Task: estimate the r2SCAN result for LiMgPdSi in F-43m.
Answer: logarithmic mean energy of the phonons that couple in r2SCAN 16.4 meV, London penetration depth without defects in r2SCAN 36 nm, coherence length without defects in r2SCAN 1607 nm and product of λ and the phonons' mean square energy in r2SCAN 247 meV²

Q: What does r2SCAN give for Ba3Pb3SiSr in #44?
A: The logarithmic mean energy of the phonons that couple in r2SCAN is 8.3 meV and the product of λ and the phonons' mean square energy is 26 meV².

Task: estimate the r2SCAN result for LiRuSnZr in #216.
Answer: logarithmic mean energy of the phonons that couple in r2SCAN 16.8 meV, London penetration depth without defects in r2SCAN 69 nm, coherence length without defects in r2SCAN 17 nm, spread of the superconducting gap over the Fermi surface in r2SCAN 18 % and product of λ and the phonons' mean square energy in r2SCAN 371 meV²

Task: estimate the r2SCAN result for CaPdSi3 in I4mm.
Answer: logarithmic mean energy of the phonons that couple in r2SCAN 18.7 meV, London penetration depth without defects in r2SCAN 49 nm, coherence length without defects in r2SCAN 182 nm, spread of the superconducting gap over the Fermi surface in r2SCAN 41 % and product of λ and the phonons' mean square energy in r2SCAN 381 meV²

Task: estimate the r2SCAN result for InO6Sb2 in #162.
Answer: logarithmic mean energy of the phonons that couple in r2SCAN 15.3 meV, London penetration depth without defects in r2SCAN 107 nm, coherence length without defects in r2SCAN 9 nm, spread of the superconducting gap over the Fermi surface in r2SCAN 33 % and product of λ and the phonons' mean square energy in r2SCAN 1061 meV²

Task: estimate the r2SCAN result for NaPd2H2 in I4/mmm.
Answer: logarithmic mean energy of the phonons that couple in r2SCAN 29.6 meV, London penetration depth without defects in r2SCAN 49 nm, coherence length without defects in r2SCAN 126 nm, spread of the superconducting gap over the Fermi surface in r2SCAN 175 % and product of λ and the phonons' mean square energy in r2SCAN 1630 meV²

Q: What does r2SCAN give for CaH2Pd in #123?
A: The logarithmic mean energy of the phonons that couple in r2SCAN is 40.7 meV, the London penetration depth without defects in r2SCAN is 39 nm, the coherence length without defects in r2SCAN is 1428 nm, the spread of the superconducting gap over the Fermi surface in r2SCAN is 123 %, the product of λ and the phonons' mean square energy in r2SCAN is 2180 meV² and the thermodynamic critical field at 0 K is 5 mT.

Q: What does r2SCAN give for Pd2AgAu in I4/mmm?
A: The logarithmic mean energy of the phonons that couple in r2SCAN is 10.9 meV and the product of λ and the phonons' mean square energy is 23 meV².

Task: estimate the r2SCAN result for S2ScY in #227.
Answer: logarithmic mean energy of the phonons that couple in r2SCAN 15.5 meV, London penetration depth without defects in r2SCAN 44 nm, coherence length without defects in r2SCAN 100 nm, spread of the superconducting gap over the Fermi surface in r2SCAN 60 % and product of λ and the phonons' mean square energy in r2SCAN 264 meV²

Task: estimate the r2SCAN result for Tl2PdTe3 in P-3m1.
Answer: logarithmic mean energy of the phonons that couple in r2SCAN 6.5 meV, London penetration depth without defects in r2SCAN 70 nm, coherence length without defects in r2SCAN 180 nm, spread of the superconducting gap over the Fermi surface in r2SCAN 33 % and product of λ and the phonons' mean square energy in r2SCAN 62 meV²

Q: What does r2SCAN give for Tc2AlSi2 in I4/mmm?
A: The logarithmic mean energy of the phonons that couple in r2SCAN is 24.6 meV, the London penetration depth without defects in r2SCAN is 64 nm, the coherence length without defects in r2SCAN is 38 nm, the spread of the superconducting gap over the Fermi surface in r2SCAN is 72 % and the product of λ and the phonons' mean square energy in r2SCAN is 539 meV².

Task: estimate the r2SCAN result for HLiPd in #109.
Answer: logarithmic mean energy of the phonons that couple in r2SCAN 29.1 meV, London penetration depth without defects in r2SCAN 59 nm, coherence length without defects in r2SCAN 199 nm, spread of the superconducting gap over the Fermi surface in r2SCAN 64 % and product of λ and the phonons' mean square energy in r2SCAN 2189 meV²

Task: estimate the r2SCAN result for Ru2Si2Tc in #107.
Answer: logarithmic mean energy of the phonons that couple in r2SCAN 20.0 meV, London penetration depth without defects 53 nm, coherence length without defects in r2SCAN 80 nm, spread of the superconducting gap over the Fermi surface in r2SCAN 85 % and product of λ and the phonons' mean square energy in r2SCAN 340 meV²

Q: What does r2SCAN give for BBaIr2P in #107?
A: The logarithmic mean energy of the phonons that couple in r2SCAN is 19.2 meV and the product of λ and the phonons' mean square energy in r2SCAN is 221 meV².

Task: estimate the r2SCAN result for Ge2Pd2Th in #129.
Answer: logarithmic mean energy of the phonons that couple in r2SCAN 10.3 meV, London penetration depth without defects in r2SCAN 55 nm, coherence length without defects in r2SCAN 1246 nm and product of λ and the phonons' mean square energy in r2SCAN 79 meV²

Q: What does r2SCAN give for Ga5H2Si3Sr5 in #160?
A: The logarithmic mean energy of the phonons that couple in r2SCAN is 6.8 meV, the London penetration depth without defects in r2SCAN is 100 nm, the coherence length without defects in r2SCAN is 107 nm, the spread of the superconducting gap over the Fermi surface in r2SCAN is 167 % and the product of λ and the phonons' mean square energy in r2SCAN is 182 meV².